Relaxed structures from a DFT study of Ni on Si's site at the Si core of the Frank partial of vacancy type in SiC (P63mc)

They can include metastable forms and reference structures, such as a clean host or a free molecule. Learned potentials proposed many of the starting structures, and made any amorphous part.

The defect in the dipole's cell (C360NiSi359, charge +1, net moment 1 μB), relaxed in r2SCAN:
720
Lattice="15.9459 -19.0004 0.0069 16.0182 19.0004 0.1043 0 0 12.3107" pbc="T T T"
C 15.934 -9.073 0.032
Si 19.47 -8.439 0.046
C 14.193 -6.486 0.049
C 19.475 -6.553 0.066
Si 15.98 -5.932 0.065
Si 21.23 -5.875 0.069
C 16.026 -4.061 0.098
C 21.239 -4.016 0.087
C 10.707 -3.706 0.069
Si 17.79 -3.442 0.1
Si 22.977 -3.35 0.073
Si 12.548 -3.339 0.1
C 17.866 -1.568 0.135
C 23.088 -1.494 0.079
Si 16.13 -0.938 0.148
Si 21.34 -0.937 0.141
C 8.99 2.871 0.116
C 19.512 3.414 0.133
Si 10.739 3.756 0.149
Si 21.273 3.966 0.12
Si 16.038 4.057 0.141
C 10.689 5.609 0.113
Si 7.116 5.751 0.065
C 21.286 5.834 0.093
C 16.012 5.929 0.115
Si 12.46 6.38 0.114
Si 17.773 6.569 0.106
C 7.127 7.654 0.063
C 12.468 8.256 0.094
C 17.769 8.46 0.087
Si 10.66 8.687 0.085
Si 15.993 9.078 0.088
C 10.662 10.567 0.065
C 12.687 -1.511 0.18
Si 10.984 -0.871 0.242
C 16.129 0.927 0.177
C 21.385 0.907 0.219
Si 19.594 1.546 0.178
Si 14.396 1.552 0.197
C 14.297 3.41 0.154
C 11.045 0.917 0.287
Si 9.237 1.046 0.395
Si 6.331 0.248 1.226
C 7.997 -3.324 1.403
Si 4.455 -2.31 1.425
C 4.493 -0.356 1.359
Si 0.801 0.323 1.446
C 25.361 0.415 1.36
C 16.787 -16.752 1.482
C 18.618 -14.199 1.525
C 13.239 -14.028 1.514
Si 15.035 -13.484 1.523
Si 20.403 -13.516 1.549
C 15.044 -11.566 1.548
C 9.727 -11.079 1.532
Si 13.289 -10.814 1.544
C 7.943 -8.383 1.504
Si 11.514 -8.144 1.543
C 6.164 -5.675 1.479
Si 7.969 -5.232 1.462
C 2.631 -2.903 1.454
Si 24.229 -1.113 1.52
Si 27.262 0.521 1.496
C 6.348 2.288 1.478
Si 2.661 2.881 1.477
C 20.401 -11.589 1.573
Si 18.606 -10.997 1.563
C 18.596 -9.099 1.58
C 13.266 -8.924 1.559
C 23.925 -8.746 1.599
Si 16.828 -8.458 1.577
Si 22.117 -8.308 1.594
C 16.841 -6.569 1.601
C 22.116 -6.443 1.606
C 11.518 -6.262 1.559
Si 18.607 -5.941 1.608
Si 13.339 -5.833 1.591
Si 23.868 -5.722 1.603
C 18.64 -4.068 1.633
C 13.395 -3.982 1.635
C 23.848 -3.909 1.602
Si 15.18 -3.42 1.642
Si 20.39 -3.41 1.632
Si 9.812 -3.02 1.612
Si 25.495 -2.978 1.591
C 29.124 -2.947 1.586
C 30.925 -0.309 1.571
C 27.383 2.543 1.585
Si 29.201 3.033 1.595
Si 8.035 3.316 1.629
Si 23.895 3.794 1.584
C 8.028 5.219 1.616
C 23.938 5.645 1.595
C 18.645 5.926 1.645
Si 25.753 6.032 1.627
Si 9.778 6.103 1.643
Si 15.127 6.538 1.65
Si 20.421 6.499 1.631
C 9.797 7.983 1.626
Si 7.982 8.377 1.604
C 15.123 8.423 1.63
C 20.42 8.384 1.617
Si 23.992 8.728 1.614
Si 13.329 8.945 1.629
Si 18.657 9.073 1.621
C 13.318 10.844 1.609
C 18.643 10.973 1.607
Si 11.509 11.307 1.599
Si 22.201 11.413 1.603
Si 16.859 11.63 1.606
C 11.493 13.227 1.585
C 16.844 13.553 1.591
Si 13.223 14.085 1.589
Si 18.639 14.17 1.582
Si 14.983 16.75 1.572
C 15.272 -1.555 1.685
C 20.474 -1.547 1.671
Si 13.55 -0.916 1.716
Si 18.725 -0.941 1.676
C 13.569 0.926 1.744
C 18.729 0.925 1.708
Si 16.979 1.561 1.704
C 11.68 3.323 1.699
C 22.11 3.349 1.672
C 16.904 3.436 1.679
Si 13.415 3.993 1.687
Si 18.653 4.05 1.67
C 13.372 5.842 1.656
C 9.934 -1.181 1.812
Si 11.835 1.512 1.8
Si 22.217 1.503 1.844
C 8.763 -0.103 2.062
C 7.304 -0.571 2.578
Si 24.509 1.27 2.82
Si 7.177 -2.524 2.897
Si 3.561 0.309 2.932
C 14.049 -16.69 3.027
Si 15.876 -16.096 3.028
Si 8.847 -7.85 3.042
C 8.833 -5.95 3.019
Si 5.311 -4.953 3.011
C 5.346 -3.003 2.972
C 1.726 -0.325 2.975
C 3.586 2.239 3.007
Si 5.397 2.915 3.028
C 15.915 -14.171 3.057
Si 17.711 -13.555 3.068
Si 12.385 -13.292 3.057
C 17.717 -11.637 3.096
C 12.384 -11.378 3.076
Si 15.942 -10.969 3.092
Si 21.263 -10.885 3.121
Si 10.638 -10.561 3.071
C 15.934 -9.073 3.11
C 21.251 -9 3.128
C 10.601 -8.671 3.077
Si 14.178 -8.364 3.104
Si 19.472 -8.437 3.125
Si 24.8 -8.043 3.141
C 14.194 -6.486 3.128
C 19.479 -6.549 3.144
C 24.802 -6.176 3.14
Si 15.98 -5.931 3.143
Si 21.235 -5.869 3.146
Si 10.66 -5.574 3.097
Si 26.522 -5.264 3.136
C 10.707 -3.706 3.147
Si 22.994 -3.321 3.131
C 26.494 -3.331 3.13
Si 28.17 -2.34 3.115
C 23.161 -1.42 3.104
C 28.098 -0.273 3.083
Si 29.983 0.355 3.103
C 24.715 3.087 3.099
Si 26.557 3.331 3.135
C 5.383 4.871 3.08
Si 7.116 5.75 3.143
Si 23.076 6.327 3.141
C 7.127 7.654 3.141
C 23.076 8.203 3.149
C 10.665 10.565 3.142
C 21.303 10.845 3.143
C 15.975 10.979 3.148
Si 14.175 11.552 3.146
Si 19.538 11.583 3.142
C 14.15 13.49 3.132
C 19.529 13.505 3.124
Si 15.93 14.184 3.127
C 15.909 16.114 3.114
Si 17.73 16.748 3.098
C 16.026 -4.06 3.175
C 21.252 -4.001 3.161
Si 17.79 -3.44 3.176
Si 12.548 -3.339 3.177
C 17.864 -1.566 3.209
Si 16.129 -0.936 3.223
Si 21.36 -0.918 3.206
C 16.132 0.929 3.243
C 8.99 2.872 3.194
C 14.296 3.41 3.229
C 19.498 3.418 3.214
Si 10.739 3.756 3.226
Si 21.256 3.985 3.203
Si 16.037 4.057 3.215
C 26.605 5.255 3.153
C 10.69 5.608 3.19
C 21.278 5.847 3.174
C 16.012 5.929 3.19
Si 12.461 6.379 3.191
Si 17.773 6.569 3.181
C 12.469 8.254 3.172
C 17.769 8.461 3.163
Si 10.662 8.685 3.162
Si 21.321 8.953 3.153
Si 15.993 9.077 3.165
C 12.686 -1.511 3.256
Si 10.984 -0.87 3.319
C 21.291 0.913 3.333
Si 19.552 1.549 3.267
Si 14.397 1.552 3.268
C 11.044 0.917 3.364
Si 9.236 1.047 3.472
Si 6.33 0.248 4.304
C 4.493 -0.357 4.437
C 25.261 0.456 4.446
Si 7.969 -5.232 4.54
C 7.997 -3.324 4.481
C 2.631 -2.903 4.532
Si 4.455 -2.31 4.502
Si 0.789 0.323 4.524
C 16.782 -16.754 4.563
C 18.617 -14.201 4.603
C 13.233 -14.038 4.592
Si 15.03 -13.488 4.6
Si 20.403 -13.517 4.627
C 15.041 -11.57 4.625
C 9.73 -11.097 4.604
Si 18.606 -10.997 4.641
Si 13.285 -10.822 4.62
C 13.265 -8.928 4.636
C 7.945 -8.385 4.58
Si 11.515 -8.145 4.621
C 11.519 -6.262 4.637
C 6.164 -5.676 4.556
Si 24.224 -1.108 4.619
C 30.897 -0.308 4.648
Si 27.188 0.534 4.597
C 6.348 2.288 4.556
Si 2.659 2.88 4.556
C 20.401 -11.59 4.652
C 18.597 -9.098 4.658
C 23.924 -8.751 4.677
Si 16.828 -8.458 4.655
Si 22.117 -8.308 4.671
C 16.841 -6.569 4.678
C 22.116 -6.441 4.682
Si 18.608 -5.94 4.686
Si 13.338 -5.832 4.669
Si 23.865 -5.715 4.676
C 18.641 -4.066 4.709
C 13.394 -3.981 4.712
C 23.842 -3.894 4.672
Si 15.179 -3.419 4.718
Si 20.393 -3.409 4.706
Si 9.813 -3.02 4.69
Si 25.496 -2.977 4.673
C 29.111 -2.935 4.663
C 20.483 -1.548 4.735
Si 18.725 -0.941 4.748
C 27.368 2.52 4.669
Si 29.19 3.025 4.675
Si 8.035 3.316 4.707
C 22.092 3.358 4.748
Si 23.881 3.793 4.654
Si 18.639 4.056 4.746
C 8.028 5.219 4.694
C 23.934 5.643 4.669
C 13.373 5.842 4.734
C 18.64 5.931 4.722
Si 25.755 6.003 4.693
Si 9.779 6.103 4.721
Si 15.129 6.537 4.727
Si 20.413 6.511 4.707
C 9.798 7.983 4.704
Si 7.982 8.374 4.682
C 15.124 8.422 4.708
C 20.416 8.392 4.694
Si 23.994 8.724 4.688
Si 13.331 8.943 4.707
Si 18.654 9.076 4.698
C 13.32 10.84 4.687
C 18.641 10.975 4.684
Si 11.511 11.3 4.681
Si 22.201 11.412 4.68
Si 16.858 11.631 4.684
C 11.496 13.216 4.67
C 16.843 13.553 4.668
Si 13.219 14.086 4.668
Si 18.638 14.17 4.66
Si 14.973 16.752 4.651
C 15.269 -1.554 4.76
Si 13.549 -0.915 4.792
C 13.569 0.927 4.818
C 18.69 0.925 4.789
Si 16.957 1.562 4.784
C 11.681 3.323 4.777
C 16.893 3.438 4.756
Si 13.415 3.993 4.764
C 9.934 -1.181 4.89
Si 11.835 1.512 4.876
Si 22.161 1.512 4.922
C 8.764 -0.102 5.139
C 7.305 -0.571 5.655
Si 24.464 1.266 5.937
C 5.346 -3.004 6.05
Si 7.177 -2.525 5.975
C 1.72 -0.326 6.05
Si 3.558 0.308 6.008
C 14.036 -16.694 6.109
Si 15.868 -16.1 6.109
C 15.91 -14.175 6.135
Si 17.708 -13.557 6.146
Si 12.379 -13.3 6.136
Si 10.637 -10.567 6.144
Si 8.847 -7.852 6.12
C 8.833 -5.951 6.097
Si 5.311 -4.953 6.088
C 3.584 2.238 6.086
Si 5.396 2.914 6.106
C 17.715 -11.639 6.173
C 12.381 -11.384 6.155
Si 15.94 -10.971 6.169
Si 21.263 -10.886 6.199
C 15.933 -9.075 6.187
C 21.251 -9 6.205
C 10.6 -8.675 6.152
Si 14.177 -8.367 6.181
Si 19.471 -8.438 6.202
Si 24.799 -8.044 6.216
C 19.477 -6.55 6.222
C 14.193 -6.488 6.205
C 24.801 -6.176 6.212
Si 15.979 -5.932 6.22
Si 21.233 -5.872 6.223
Si 10.66 -5.574 6.175
Si 26.52 -5.267 6.216
C 21.247 -4.006 6.238
C 10.707 -3.706 6.225
Si 22.986 -3.324 6.208
C 26.488 -3.337 6.213
Si 28.156 -2.34 6.204
C 23.141 -1.423 6.183
C 28.044 -0.274 6.184
Si 29.955 0.353 6.191
C 24.692 3.086 6.179
Si 26.539 3.317 6.216
C 5.382 4.871 6.158
C 26.598 5.244 6.231
Si 7.116 5.75 6.221
C 21.27 5.86 6.246
Si 23.07 6.336 6.213
C 7.127 7.653 6.219
C 23.075 8.209 6.223
C 12.47 8.254 6.249
C 17.769 8.462 6.242
Si 10.662 8.685 6.241
Si 21.319 8.955 6.231
Si 15.993 9.078 6.243
C 10.665 10.564 6.222
C 21.303 10.846 6.221
C 15.975 10.979 6.226
Si 14.175 11.551 6.223
Si 19.537 11.583 6.22
C 14.149 13.489 6.207
C 19.529 13.505 6.202
Si 15.929 14.184 6.204
C 15.906 16.114 6.188
Si 17.727 16.747 6.174
C 16.024 -4.061 6.251
Si 17.787 -3.442 6.252
Si 12.548 -3.338 6.255
C 17.857 -1.568 6.279
C 12.688 -1.51 6.335
Si 16.124 -0.935 6.298
Si 21.342 -0.922 6.279
C 16.118 0.93 6.325
Si 14.389 1.553 6.348
Si 19.514 1.552 6.337
C 8.991 2.871 6.272
C 14.293 3.411 6.308
C 19.482 3.423 6.287
Si 10.74 3.756 6.304
Si 21.233 4.004 6.271
Si 16.033 4.058 6.295
C 10.69 5.608 6.268
C 16.011 5.93 6.27
Si 12.462 6.379 6.269
Si 17.772 6.571 6.261
Si 10.985 -0.87 6.397
C 11.047 0.917 6.442
C 21.24 0.91 6.397
Si 9.238 1.047 6.55
Si 6.331 0.247 7.38
C 4.492 -0.357 7.512
C 16.777 -16.755 7.641
C 6.164 -5.676 7.634
Si 7.969 -5.233 7.617
C 7.997 -3.324 7.558
C 2.631 -2.904 7.608
Si 4.455 -2.311 7.579
Si 0.784 0.321 7.6
C 25.219 0.447 7.594
C 6.348 2.287 7.633
Si 2.656 2.879 7.634
C 18.615 -14.202 7.681
C 13.226 -14.042 7.672
Si 15.025 -13.492 7.679
Si 20.402 -13.517 7.705
C 15.039 -11.572 7.702
C 20.4 -11.59 7.73
C 9.729 -11.092 7.679
Si 18.605 -10.998 7.718
Si 13.283 -10.823 7.697
C 18.596 -9.1 7.735
C 13.264 -8.929 7.712
Si 16.827 -8.46 7.732
C 7.943 -8.386 7.658
Si 22.117 -8.309 7.748
Si 11.514 -8.146 7.697
C 11.518 -6.263 7.713
Si 13.338 -5.833 7.745
Si 23.865 -5.722 7.749
C 23.84 -3.909 7.743
C 29.113 -2.949 7.737
Si 24.189 -1.125 7.713
C 30.892 -0.311 7.723
Si 27.152 0.525 7.747
Si 23.857 3.822 7.716
C 23.925 5.662 7.741
C 16.844 13.552 7.744
Si 13.219 14.085 7.744
Si 18.638 14.17 7.737
Si 14.97 16.749 7.727
C 23.924 -8.747 7.756
C 16.839 -6.571 7.755
C 22.114 -6.444 7.759
Si 18.604 -5.943 7.763
C 18.634 -4.071 7.785
C 13.394 -3.981 7.789
Si 15.18 -3.419 7.797
Si 20.381 -3.417 7.779
Si 9.813 -3.02 7.767
Si 25.486 -2.977 7.752
C 15.273 -1.554 7.84
C 20.451 -1.558 7.796
Si 18.706 -0.94 7.819
C 27.351 2.514 7.761
Si 29.177 3.017 7.76
Si 8.035 3.316 7.785
C 16.892 3.439 7.837
C 22.066 3.387 7.805
Si 13.415 3.993 7.844
Si 18.639 4.057 7.828
C 8.029 5.219 7.772
C 13.373 5.842 7.813
C 18.641 5.931 7.803
Si 25.749 6.011 7.766
Si 9.779 6.102 7.799
Si 15.128 6.538 7.807
Si 20.415 6.508 7.791
C 9.798 7.983 7.782
Si 7.982 8.376 7.76
C 15.124 8.423 7.786
C 20.418 8.39 7.775
Si 23.992 8.724 7.766
Si 13.33 8.944 7.784
Si 18.656 9.075 7.778
C 13.318 10.843 7.765
C 18.642 10.974 7.762
Si 11.509 11.305 7.762
Si 22.201 11.412 7.759
Si 16.858 11.63 7.761
C 11.492 13.223 7.754
Si 13.551 -0.915 7.871
C 13.569 0.927 7.901
C 18.671 0.926 7.868
Si 22.092 1.54 7.94
Si 16.946 1.563 7.864
C 11.681 3.323 7.856
C 9.935 -1.181 7.967
Si 11.835 1.512 7.957
C 8.764 -0.102 8.217
C 7.304 -0.571 8.733
Si 24.268 1.348 8.921
C 5.346 -3.004 9.127
Si 7.177 -2.524 9.052
C 1.725 -0.327 9.123
Si 3.559 0.308 9.084
C 14.027 -16.702 9.19
Si 15.862 -16.103 9.188
C 15.909 -14.176 9.213
Si 17.707 -13.558 9.223
Si 12.376 -13.296 9.214
C 12.381 -11.38 9.233
Si 15.94 -10.971 9.245
Si 10.636 -10.564 9.221
C 10.6 -8.673 9.229
Si 8.846 -7.851 9.197
C 8.833 -5.95 9.174
Si 5.311 -4.953 9.166
C 23.061 -1.493 9.219
C 3.586 2.238 9.162
Si 5.397 2.914 9.183
C 24.677 3.118 9.224
C 5.382 4.871 9.235
Si 17.729 16.747 9.249
C 17.715 -11.639 9.25
Si 21.263 -10.884 9.277
C 15.933 -9.075 9.264
C 21.251 -8.997 9.284
Si 14.177 -8.365 9.257
Si 19.469 -8.44 9.28
Si 24.798 -8.036 9.298
C 19.474 -6.555 9.299
C 14.193 -6.487 9.281
C 24.798 -6.165 9.294
Si 15.979 -5.932 9.297
Si 21.227 -5.877 9.3
Si 10.66 -5.575 9.252
Si 26.514 -5.248 9.3
C 16.025 -4.061 9.33
C 21.232 -4.019 9.313
C 10.707 -3.706 9.302
Si 17.789 -3.442 9.332
Si 12.549 -3.338 9.333
Si 22.965 -3.35 9.27
C 26.479 -3.307 9.297
Si 28.169 -2.334 9.28
Si 21.301 -0.936 9.33
C 28.089 -0.352 9.28
Si 29.95 0.336 9.282
C 8.991 2.871 9.35
Si 26.512 3.343 9.283
C 26.591 5.264 9.305
C 10.69 5.608 9.346
Si 7.115 5.75 9.298
C 21.277 5.849 9.335
C 16.012 5.929 9.349
Si 23.075 6.329 9.3
Si 12.461 6.38 9.347
Si 17.773 6.57 9.341
C 7.127 7.654 9.297
C 23.077 8.204 9.306
C 12.468 8.256 9.327
C 17.77 8.461 9.321
Si 10.66 8.686 9.319
Si 21.321 8.954 9.311
Si 15.993 9.077 9.322
C 10.662 10.566 9.3
C 21.303 10.845 9.3
C 15.976 10.979 9.304
Si 14.176 11.552 9.3
Si 19.538 11.583 9.298
C 14.151 13.488 9.284
C 19.529 13.505 9.279
Si 15.93 14.183 9.28
C 15.91 16.111 9.263
C 17.863 -1.567 9.365
C 12.688 -1.511 9.413
Si 16.128 -0.936 9.381
C 16.126 0.93 9.413
C 21.223 0.901 9.442
Si 19.51 1.549 9.41
Si 14.393 1.552 9.432
C 14.295 3.41 9.388
C 19.491 3.42 9.37
Si 10.74 3.756 9.383
Si 21.25 3.989 9.357
Si 16.035 4.057 9.376
Si 10.985 -0.87 9.475
C 11.046 0.917 9.521
Si 9.237 1.046 9.628
Si 6.331 0.247 10.458
C 7.997 -3.324 10.636
C 4.493 -0.357 10.59
C 16.784 -16.755 10.715
C 13.229 -14.03 10.75
C 7.943 -8.384 10.736
C 6.164 -5.676 10.712
Si 7.969 -5.232 10.695
C 2.631 -2.903 10.686
Si 4.455 -2.31 10.657
Si 0.797 0.32 10.674
C 23.976 0.753 10.693
C 6.348 2.287 10.711
Si 2.659 2.88 10.71
C 18.617 -14.201 10.757
Si 15.029 -13.488 10.755
Si 20.403 -13.516 10.781
C 15.041 -11.568 10.78
C 20.4 -11.59 10.807
C 9.727 -11.085 10.757
Si 18.605 -10.998 10.795
Si 13.287 -10.815 10.773
C 18.595 -9.1 10.813
C 13.265 -8.924 10.789
C 23.924 -8.746 10.833
Si 16.827 -8.459 10.809
Si 22.12 -8.301 10.826
Si 11.514 -8.145 10.774
C 16.839 -6.57 10.833
C 22.121 -6.43 10.838
C 11.518 -6.262 10.791
Si 18.605 -5.943 10.841
Si 13.339 -5.833 10.823
Si 23.874 -5.688 10.83
C 23.851 -3.853 10.826
Si 9.813 -3.02 10.845
C 29.125 -2.953 10.813
Si 25.486 -2.865 10.823
Si 23.952 -1.076 10.79
C 30.924 -0.316 10.796
Ni 27.337 0.675 10.841
Si 29.172 3.018 10.839
Si 23.894 3.79 10.811
C 8.028 5.22 10.849
C 23.934 5.641 10.832
Si 25.751 6.022 10.849
Si 7.982 8.377 10.837
Si 23.992 8.727 10.846
C 13.319 10.843 10.842
C 18.643 10.973 10.84
Si 11.51 11.306 10.836
Si 22.201 11.413 10.837
Si 16.859 11.63 10.839
C 11.496 13.222 10.824
C 16.844 13.552 10.822
Si 13.224 14.085 10.821
Si 18.639 14.17 10.814
Si 14.981 16.745 10.803
C 18.638 -4.069 10.866
C 13.395 -3.982 10.867
Si 15.18 -3.42 10.875
Si 20.388 -3.416 10.863
C 15.273 -1.555 10.919
C 20.474 -1.552 10.895
Si 13.551 -0.915 10.95
Si 18.721 -0.943 10.909
Si 22.177 1.456 10.939
C 27.308 2.661 10.868
Si 8.035 3.316 10.862
C 11.681 3.323 10.933
C 22.12 3.314 10.885
C 16.9 3.437 10.917
Si 13.415 3.994 10.923
Si 18.648 4.052 10.908
C 13.373 5.842 10.891
C 18.644 5.928 10.883
Si 9.778 6.103 10.876
Si 15.128 6.538 10.885
Si 20.419 6.504 10.871
C 9.797 7.984 10.86
C 15.123 8.423 10.864
C 20.419 8.387 10.854
Si 13.33 8.945 10.862
Si 18.656 9.074 10.856
C 9.934 -1.181 11.045
C 13.569 0.926 10.981
C 18.705 0.923 10.96
Si 11.836 1.511 11.035
Si 16.966 1.561 10.951
C 8.764 -0.103 11.295
C 7.304 -0.571 11.811
Si 25.088 1.322 12.039
Si 7.177 -2.524 12.13
Si 5.311 -4.952 12.244
C 5.345 -3.003 12.205
C 1.728 -0.326 12.204
Si 3.561 0.309 12.163
C 3.587 2.238 12.239
C 14.047 -16.696 12.259
Si 15.873 -16.097 12.259
C 15.914 -14.171 12.289
Si 17.711 -13.555 12.3
Si 12.392 -13.272 12.294
C 17.717 -11.637 12.329
C 12.39 -11.364 12.311
Si 15.942 -10.968 12.323
Si 10.637 -10.562 12.302
C 10.6 -8.671 12.308
Si 14.177 -8.364 12.336
Si 8.846 -7.85 12.275
C 8.833 -5.95 12.252
Si 10.66 -5.574 12.33
C 26.487 -3.299 12.35
Si 28.189 -2.335 12.347
C 28.182 -0.333 12.346
Si 30 0.342 12.331
Si 5.398 2.915 12.26
C 24.73 3.1 12.348
C 5.383 4.872 12.313
C 15.912 16.112 12.344
Si 17.731 16.748 12.329
Si 21.263 -10.884 12.353
C 21.251 -8.996 12.359
Si 24.798 -8.035 12.37
C 24.8 -6.163 12.366
Si 26.517 -5.244 12.36
Si 26.567 3.442 12.394
C 26.604 5.321 12.406
Si 23.079 6.328 12.377
C 23.078 8.204 12.383
Si 21.322 8.954 12.388
C 21.304 10.845 12.377
C 15.976 10.979 12.381
Si 14.176 11.552 12.378
Si 19.538 11.583 12.376
C 14.152 13.488 12.363
C 19.529 13.505 12.357
Si 15.932 14.183 12.36
